Computed values

Within DFT-PBE, PdNi₇Si₄ (P-3m1) (at 5 gigapascals) is found to have a DOS within ~0.4 eV of EF of 0.487 states/eV per atom.

HfNbO4 (I41/a) was studied in DFT-PBE (remark: doubtful), where its DOS within ~0.4 eV of EF equals 0.631 states/eV per atom.

CdCuAl₄O₈ (F-43m) ((001) in-plane biaxial strain of +2%) was studied in DFT (LDA), where its DOS within ~0.4 eV of EF equals 0.249 states/eV per atom, its spin polarization near EF equals -69.13 % and its maximum spin magnetic moment on a single atom equals 0.578 μ_B.

TiTaO4 (P-421m) was studied in DFT-PBEsol, where its DOS within ~0.4 eV of EF equals 0.524 states/eV per atom, its spin polarization near EF equals 38.58 % and its maximum spin magnetic moment on a single atom equals 0.486 μ_B.

Within DFT-PBEsol, Ti₄Nb₃Al₉ (P4/mmm) ((001) in-plane biaxial strain of -3%) is found to have a DOS within ~0.4 eV of EF of 0.633 states/eV per atom and an average of the two in-plane principal stresses (tension taken as positive) of -7.017 GPa.

ZrSi3C2Ge2 (P3m1) was studied in vdW-DF-cx, where its DOS within ~0.4 eV of EF equals 0.278 states/eV per atom.

Within DFT-PBE, Ga₄Al₄N₇As (Pm) (+1.6% uniaxial deformation along [100]) is found to have a DOS within ~0.4 eV of EF of 0.055 states/eV per atom, a ΔE vs. the undeformed cell of 2.214 meV/atom and a uniaxial stress (tension positive) of 3.684 GPa.

ZrW5N6 (C2/m) was studied in DFT-PBE, where its DOS within ~0.4 eV of EF equals 0.426 states/eV per atom.